Compound	System	Functional	Remark	Marcus capture barrier (electron capture at charge +1) [eV]	Marcus capture barrier (hole capture at charge 0) [eV]
diamond cubic Si	Au<sub>Si</sub>–Ge<sub>Si</sub>, overall spin moment 2 μB when the defect charge is +1, 3 μB when it is 0	HISS	the spin is unsure; such barriers missed their lab check, and real ones can be far lower	2.14	0.09